Simulation summary

At the DFT-r2SCAN level, ZrGe2O6 (P-31m) (at 300 K) shows a cubic force at classical thermal amplitudes (% of harmonic) of 12, a percent of heat-carrying phonon scattering due to four-phonon processes of 2 and a 100 × κC/(κP + κC) of 3.